DFT results

Within r2SCAN meta-GGA, the (100) MnNi$_5$ surface (Cmmm, #65) (5.2 Å film) is found to have a work function Φ of 4.67 eV.